Calculated properties

cubic perovskite MgCsCl3 by MS-PBEl -> electron band mass 0.38 mₑ
SnRaF6 in R-3 by r2SCAN+D3(BJ) -> electron band mass 0.56 mₑ
ZnPb2O2Cl2 in C2/m by BEEF-vdW -> electron band mass 0.53 mₑ
CuNa2LiO2 in I4/mmm by AM05 -> electron band mass 2.02 mₑ
BiSb3Se6 in Pm by r2SCAN+D3(BJ) -> electron band mass 0.14 mₑ
In2CuAgS4 in I-42m by r2SCAN -> electron band mass 0.08 mₑ
In2Sb2TeSe5 in Pm by r2SCAN+D3(BJ) -> electron band mass 0.21 mₑ
SnBaF4 in P4/mmm by r2SCAN -> electron band mass 0.53 mₑ
ZnPb4S3Se2 in R3m by HSE03+SOC -> electron band mass 0.33 mₑ
ScLuS2O6ClF in Pm by r2SCAN (remark: doubtful) -> electron band mass 1.91 mₑ
Te4O4Se3S in Cm by r2SCAN+D3(BJ) -> electron band mass 0.25 mₑ
Nb2Sr2S7 in Cmc21 by TASK -> electron band mass 0.95 mₑ
ZrP2O6F2 in P-3m1 by HSE06+D3(BJ) -> electron band mass 1.06 mₑ
Pb2Zn3S2Se3 in R3m by r2SCAN -> electron band mass 0.67 mₑ
K4Ca4BiAs3 in I4mm by r2SCAN -> electron band mass 0.25 mₑ
BiBaNa in F-43m by PBEsol -> electron band mass 0.15 mₑ
CuSiSbS in R3m by TASK -> electron band mass 0.25 mₑ
Lu3ScS8 in P1 by PBEsol -> electron band mass 0.40 mₑ
AlB4N5 in I-4 by GFN1-xTB (tight binding) -> electron band mass 1.96 mₑ
BeInAlSeS3 in P1 by r2SCAN -> electron band mass 0.27 mₑ
SrSbAsO6 in P312 by r2SCAN -> electron band mass 0.43 mₑ
Zn4Mg2S2TeSe3 in C2 by PBEsol -> electron band mass 0.14 mₑ
Mg4TeS2Se in Pmm2 by r2SCAN -> electron band mass 0.29 mₑ
Cd2Sn2PSb3 in C2 by LAK (remark: doubtful: the gap is so narrow that the bands may be inverted) -> electron band mass 0.03 mₑ